MnBi<sub>2</sub>Ba<sub>3</sub>O<sub>9</sub> (P-3m1) was studied in r2SCAN+U, where its bismuth electric field gradient (V<sub>zz</sub>) equals -3.02 ×10²¹ V/m², its EFG asymmetry parameter η at the Bi site equals 0.59, its magnitude of the Bi quadrupole coupling constant equals 30.8 MHz and its highest pure quadrupole resonance frequency of bismuth equals 4.98 MHz.
Within DFT-r2SCAN, Al<sub>2</sub>V<sub>5</sub> (C2/m) is found to have an aluminum electric field gradient (V<sub>zz</sub>) of -1.47 ×10²¹ V/m², an EFG asymmetry parameter η at the Al site of 0.62, a magnitude of the Al quadrupole coupling constant of 5.22 MHz and a highest pure quadrupole resonance frequency of aluminum of 1.47 MHz.
BaV(BF4)F6 (Pnma) was studied in DFT-r2SCAN, where its barium electric field gradient (V<sub>zz</sub>) equals 4.34 ×10²¹ V/m², its EFG asymmetry parameter η at the Ba site equals 0.36, its magnitude of the Ba quadrupole coupling constant equals 24.8 MHz, its highest pure quadrupole resonance frequency of barium equals 12.6 MHz, its vanadium electric field gradient (V<sub>zz</sub>) equals -1.75 ×10²¹ V/m² and its EFG asymmetry parameter η at the V site equals 0.08.
AgRb<sub>2</sub>Br<sub>2</sub>Cl<sub>2</sub> (Pmm2) was studied in r2SCAN+rVV10, where its silver electric field gradient (V<sub>zz</sub>) equals 6.47 ×10²¹ V/m², its EFG asymmetry parameter η at the Ag site equals 0.02, its bromine electric field gradient (V<sub>zz</sub>) equals 35.0 ×10²¹ V/m², its EFG asymmetry parameter η at the Br site equals 0.09, its magnitude of the Br quadrupole coupling constant equals 261 MHz and its highest pure quadrupole resonance frequency of bromine equals 131 MHz.
KIn5Se8 (C2/m) was studied in r2SCAN+rVV10, where its potassium electric field gradient (V<sub>zz</sub>) equals -1.13 ×10²¹ V/m², its EFG asymmetry parameter η at the K site equals 0.71, its magnitude of the K quadrupole coupling constant equals 1.64 MHz and its highest pure quadrupole resonance frequency of potassium equals 0.887 MHz.
CuNiAs<sub>2</sub> (P-3m1) was studied in DFT-r2SCAN, where its nickel electric field gradient (V<sub>zz</sub>) equals -0.75 ×10²¹ V/m², its EFG asymmetry parameter η at the Ni site equals 0.00, its magnitude of the Ni quadrupole coupling constant equals 2.93 MHz, its highest pure quadrupole resonance frequency of nickel equals 1.47 MHz, its copper electric field gradient (V<sub>zz</sub>) equals -3.44 ×10²¹ V/m² and its EFG asymmetry parameter η at the Cu site equals 0.00.
Ca3Ni2Cu2As4 (P-3m1) was studied in DFT-r2SCAN, where its nickel electric field gradient (V<sub>zz</sub>) equals 3.86 ×10²¹ V/m², its EFG asymmetry parameter η at the Ni site equals 0.00, its magnitude of the Ni quadrupole coupling constant equals 15.1 MHz, its highest pure quadrupole resonance frequency of nickel equals 7.56 MHz, its copper electric field gradient (V<sub>zz</sub>) equals 8.77 ×10²¹ V/m² and its EFG asymmetry parameter η at the Cu site equals 0.00.
CrFe3Ni12 (P4/mmm) was studied in DFT-r2SCAN, where its chromium electric field gradient (V<sub>zz</sub>) equals -0.69 ×10²¹ V/m², its EFG asymmetry parameter η at the Cr site equals 0.00, its magnitude of the Cr quadrupole coupling constant equals 2.52 MHz and its highest pure quadrupole resonance frequency of chromium equals 1.26 MHz.
PdPtCuIn (Pmmm) was studied in DFT-r2SCAN, where its palladium electric field gradient (V<sub>zz</sub>) equals -7.46 ×10²¹ V/m², its EFG asymmetry parameter η at the Pd site equals 0.92, its magnitude of the Pd quadrupole coupling constant equals 119 MHz, its highest pure quadrupole resonance frequency of palladium equals 31.9 MHz, its copper electric field gradient (V<sub>zz</sub>) equals -3.03 ×10²¹ V/m² and its EFG asymmetry parameter η at the Cu site equals 0.39.
Within DFT-r2SCAN, MnPt2Sn4 (R-3m) is found to have a manganese electric field gradient (V<sub>zz</sub>) of -7.04 ×10²¹ V/m², an EFG asymmetry parameter η at the Mn site of 0.00, a magnitude of the Mn quadrupole coupling constant of 56.2 MHz and a highest pure quadrupole resonance frequency of manganese of 16.9 MHz.
Bi<sub>2</sub>AuK<sub>3</sub> (C2/c) was studied in r2SCAN+rVV10, where its bismuth electric field gradient (V<sub>zz</sub>) equals -73.6 ×10²¹ V/m², its EFG asymmetry parameter η at the Bi site equals 0.99, its magnitude of the Bi quadrupole coupling constant equals 751 MHz and its highest pure quadrupole resonance frequency of bismuth equals 115 MHz.
C12H13CdI2N5 (P-1) was studied in r2SCAN+rVV10, where its cadmium electric field gradient (V<sub>zz</sub>) equals 4.89 ×10²¹ V/m² and its EFG asymmetry parameter η at the Cd site equals 0.73.
Within DFT-r2SCAN, AlAg<sub>4</sub>La (Cmmm) is found to have a lanthanum electric field gradient (V<sub>zz</sub>) of 6.28 ×10²¹ V/m², an EFG asymmetry parameter η at the La site of 0.32, a magnitude of the La quadrupole coupling constant of 31.3 MHz, a highest pure quadrupole resonance frequency of lanthanum of 6.64 MHz, an aluminum electric field gradient (V<sub>zz</sub>) of 0.48 ×10²¹ V/m² and an EFG asymmetry parameter η at the Al site of 0.63.
Within DFT-r2SCAN, Co<sub>2</sub>LaSb<sub>2</sub> (I4/mmm) is found to have a lanthanum electric field gradient (V<sub>zz</sub>) of -2.97 ×10²¹ V/m², an EFG asymmetry parameter η at the La site of 0.00, a magnitude of the La quadrupole coupling constant of 14.8 MHz, a highest pure quadrupole resonance frequency of lanthanum of 3.17 MHz, a cobalt electric field gradient (V<sub>zz</sub>) of -4.32 ×10²¹ V/m² and an EFG asymmetry parameter η at the Co site of 0.15.
Within r2SCAN+rVV10, Ba<sub>8</sub>SbP<sub>3</sub>I<sub>4</sub> (R-3m) is found to have an antimony electric field gradient (V<sub>zz</sub>) of 5.10 ×10²¹ V/m², an EFG asymmetry parameter η at the Sb site of 0.00, a magnitude of the Sb quadrupole coupling constant of 66.9 MHz, a highest pure quadrupole resonance frequency of antimony of 20.1 MHz, a phosphorus electric field gradient (V<sub>zz</sub>) of 1.18 ×10²¹ V/m² and an EFG asymmetry parameter η at the P site of 0.57.
OsBaK<sub>2</sub>O<sub>5</sub> (Immm) was studied in DFT-r2SCAN, where its potassium electric field gradient (V<sub>zz</sub>) equals -2.92 ×10²¹ V/m², its EFG asymmetry parameter η at the K site equals 0.26, its magnitude of the K quadrupole coupling constant equals 4.25 MHz, its highest pure quadrupole resonance frequency of potassium equals 2.15 MHz, its barium electric field gradient (V<sub>zz</sub>) equals 14.1 ×10²¹ V/m² and its EFG asymmetry parameter η at the Ba site equals 0.12.
Within DFT-r2SCAN, Al<sub>3</sub>FeLa (Pm-3m) is found to have a lanthanum electric field gradient (V<sub>zz</sub>) of -0.96 ×10²¹ V/m², an EFG asymmetry parameter η at the La site of 0.00, a magnitude of the La quadrupole coupling constant of 4.78 MHz, a highest pure quadrupole resonance frequency of lanthanum of 1.02 MHz, an iron electric field gradient (V<sub>zz</sub>) of 0.38 ×10²¹ V/m² and an EFG asymmetry parameter η at the Fe site of 0.00.
Within DFT-r2SCAN, BaCaCu10 (Pmmm) is found to have a barium electric field gradient (V<sub>zz</sub>) of 12.5 ×10²¹ V/m², an EFG asymmetry parameter η at the Ba site of 0.04, a magnitude of the Ba quadrupole coupling constant of 71.1 MHz, a highest pure quadrupole resonance frequency of barium of 35.6 MHz, a calcium electric field gradient (V<sub>zz</sub>) of 2.80 ×10²¹ V/m² and an EFG asymmetry parameter η at the Ca site of 0.12.
Au<sub>6</sub>Sr<sub>2</sub>GeSi (Pmmn) was studied in DFT-r2SCAN, where its strontium electric field gradient (V<sub>zz</sub>) equals -2.52 ×10²¹ V/m², its EFG asymmetry parameter η at the Sr site equals 0.18, its magnitude of the Sr quadrupole coupling constant equals 18.6 MHz, its highest pure quadrupole resonance frequency of strontium equals 3.09 MHz, its germanium electric field gradient (V<sub>zz</sub>) equals 3.85 ×10²¹ V/m² and its EFG asymmetry parameter η at the Ge site equals 0.75.
Within DFT-r2SCAN, CaFeNiAs2 (I-4m2) is found to have a nickel electric field gradient (V<sub>zz</sub>) of 0.27 ×10²¹ V/m², an EFG asymmetry parameter η at the Ni site of 0.06, a magnitude of the Ni quadrupole coupling constant of 1.05 MHz, a highest pure quadrupole resonance frequency of nickel of 0.523 MHz, an arsenic electric field gradient (V<sub>zz</sub>) of 9.53 ×10²¹ V/m² and an EFG asymmetry parameter η at the As site of 0.40.
Within DFT-r2SCAN, AlCrMg<sub>14</sub> (P-6m2) is found to have an aluminum electric field gradient (V<sub>zz</sub>) of -0.09 ×10²¹ V/m², an EFG asymmetry parameter η at the Al site of 0.06, a magnitude of the Al quadrupole coupling constant of 0.335 MHz and a highest pure quadrupole resonance frequency of aluminum of 0.100 MHz.
Within DFT-r2SCAN, Pt<sub>3</sub>Ni<sub>3</sub>Nb<sub>2</sub> (R32) is found to have a niobium electric field gradient (V<sub>zz</sub>) of 3.22 ×10²¹ V/m², an EFG asymmetry parameter η at the Nb site of 0.02, a magnitude of the Nb quadrupole coupling constant of 24.9 MHz, a highest pure quadrupole resonance frequency of niobium of 4.15 MHz, a nickel electric field gradient (V<sub>zz</sub>) of -4.44 ×10²¹ V/m² and an EFG asymmetry parameter η at the Ni site of 0.70.
C<sub>9</sub>H<sub>13</sub>Cl<sub>2</sub>CoNS<sub>2</sub> (P-1) was studied in r2SCAN+rVV10, where its nitrogen electric field gradient (V<sub>zz</sub>) equals -6.60 ×10²¹ V/m², its EFG asymmetry parameter η at the N site equals 0.06, its magnitude of the N quadrupole coupling constant equals 3.26 MHz, its highest pure quadrupole resonance frequency of nitrogen equals 2.50 MHz, its cobalt electric field gradient (V<sub>zz</sub>) equals -11.1 ×10²¹ V/m² and its EFG asymmetry parameter η at the Co site equals 0.85.
C22H38N2O6S2 (P-1) was studied in r2SCAN+rVV10, where its nitrogen electric field gradient (V<sub>zz</sub>) equals -2.06 ×10²¹ V/m², its EFG asymmetry parameter η at the N site equals 0.91, its magnitude of the N quadrupole coupling constant equals 1.02 MHz, its highest pure quadrupole resonance frequency of nitrogen equals 0.994 MHz, its sulfur electric field gradient (V<sub>zz</sub>) equals 0.76 ×10²¹ V/m² and its EFG asymmetry parameter η at the S site equals 0.68.
Within DFT-r2SCAN, InZn<sub>2</sub>Pd<sub>5</sub>Y<sub>2</sub> (P4/mbm) is found to have an yttrium electric field gradient (V<sub>zz</sub>) of -3.61 ×10²¹ V/m², an EFG asymmetry parameter η at the Y site of 0.95, a zinc electric field gradient (V<sub>zz</sub>) of -4.65 ×10²¹ V/m², an EFG asymmetry parameter η at the Zn site of 0.00, a magnitude of the Zn quadrupole coupling constant of 13.7 MHz and a highest pure quadrupole resonance frequency of zinc of 4.12 MHz.
Within r2SCAN+rVV10, Y2InAs (R-3m) is found to have an yttrium electric field gradient (V<sub>zz</sub>) of 0.87 ×10²¹ V/m², an EFG asymmetry parameter η at the Y site of 0.00, an indium electric field gradient (V<sub>zz</sub>) of -26.7 ×10²¹ V/m², an EFG asymmetry parameter η at the In site of 0.00, a magnitude of the In quadrupole coupling constant of 498 MHz and a highest pure quadrupole resonance frequency of indium of 83.0 MHz.
Ba2FeTiO6 (Fm-3m) was studied in r2SCAN+U, where its titanium electric field gradient (V<sub>zz</sub>) equals 0.67 ×10²¹ V/m², its EFG asymmetry parameter η at the Ti site equals 0.00, its magnitude of the Ti quadrupole coupling constant equals 4.01 MHz, its highest pure quadrupole resonance frequency of titanium equals 0.860 MHz, its oxygen electric field gradient (V<sub>zz</sub>) equals 11.9 ×10²¹ V/m² and its EFG asymmetry parameter η at the O site equals 0.01.
Sr3La2Ge4 (P21/c) was studied in DFT-r2SCAN, where its lanthanum electric field gradient (V<sub>zz</sub>) equals -7.41 ×10²¹ V/m², its EFG asymmetry parameter η at the La site equals 0.25, its magnitude of the La quadrupole coupling constant equals 36.9 MHz and its highest pure quadrupole resonance frequency of lanthanum equals 7.86 MHz.
Within r2SCAN+U+rVV10, AuCuRbBr<sub>6</sub> (P1) is found to have a rubidium electric field gradient (V<sub>zz</sub>) of 3.20 ×10²¹ V/m², an EFG asymmetry parameter η at the Rb site of 0.65, a magnitude of the Rb quadrupole coupling constant of 10.3 MHz, a highest pure quadrupole resonance frequency of rubidium of 5.52 MHz, a copper electric field gradient (V<sub>zz</sub>) of -8.60 ×10²¹ V/m² and an EFG asymmetry parameter η at the Cu site of 0.24.
Within r2SCAN+U, Ba2Fe2Ti4O13 (C2/m) is found to have a barium electric field gradient (V<sub>zz</sub>) of 12.2 ×10²¹ V/m², an EFG asymmetry parameter η at the Ba site of 0.60, a magnitude of the Ba quadrupole coupling constant of 69.5 MHz, a highest pure quadrupole resonance frequency of barium of 36.8 MHz, an iron electric field gradient (V<sub>zz</sub>) of 2.78 ×10²¹ V/m² and an EFG asymmetry parameter η at the Fe site of 0.01.
VGa<sub>2</sub>AgO<sub>6</sub> (C2/c) was studied in DFT-r2SCAN, where its silver electric field gradient (V<sub>zz</sub>) equals -9.35 ×10²¹ V/m², its EFG asymmetry parameter η at the Ag site equals 0.73, its gallium electric field gradient (V<sub>zz</sub>) equals -4.52 ×10²¹ V/m², its EFG asymmetry parameter η at the Ga site equals 0.94, its magnitude of the Ga quadrupole coupling constant equals 18.7 MHz and its highest pure quadrupole resonance frequency of gallium equals 10.6 MHz.
Within DFT-r2SCAN, SrPt4Tl (F-43m) is found to have a strontium electric field gradient (V<sub>zz</sub>) of 0.00 ×10²¹ V/m² and a thallium electric field gradient (V<sub>zz</sub>) of 0.00 ×10²¹ V/m².